Compound, Method, Remark, Electron barrier from the first layer into the second [eV]
"YLuO3/SrSn0.75Ti0.25O3 heterostructure, strained to SrSn0.75Ti0.25O3 (001)", a dielectric-dependent hybrid+SOC, this method failed a lab check: barrier for electrons, -1.887